Simulation summary

At the GAM level, Sn replacing Al (Sn$_\text{Al}$) in Al$_2$Ni$_6$Y$_3$ (Im$\bar{3}$m) (substituted fraction x = 1/8) shows a density of states within about 0.4 eV of the Fermi level of 0.704 states/eV per atom.